Simulation summary

Within r²SCAN, Al on Cd's site at the Cd core of the 30° Shockley partial in CdTe (space group F-43m) (Burgers vector 1/6⟨112⟩, line along ⟨110⟩, glide plane (111), core structure: glide set, unreconstructed, one defect per 18.5 Å of line) is found to have a distance from Al to its nearest atom (at the core, charge +1) of 2.64 Å, a Löwdin charge of Al (at the core, charge +1) of 0.25 e, a distance of its best site from the core's centre (charge +1) of 6.4 Å and an excess Voronoi volume of its best site in the clean core (charge +1) of -1.2 %.